## CsKTe [F-43m]
r²SCAN results
static εr: 6

## 10H-silicon carbide [P3m1, #156], -0.5% [0001] uniaxial strain
GGA-PBEsol results
static εr: 11
experiment: unstrained SiC (phase not stated): static permittivity = 10.1 (298 K)

## CaMgAsO4F [C2/c], at 12 GPa
GGA-PBEsol results
static εr: 10

## Na₂HOBr [P2₁/m, #11]
GGA-PBEsol results
static εr: 7

## In₂GaAl₃P₆ (indium gallium aluminum phosphide) [P31m, #157]
r²SCAN results
static εr: 11

## CsICl2 [P63/mmc]
r²SCAN results
static εr: 5

## CsNa₂YCl₆ (cesium sodium yttrium chloride) [R3, #146]
GGA-PBEsol results
static εr: 7

## chalcopyrite silver aluminium telluride
r²SCAN results
static εr: 10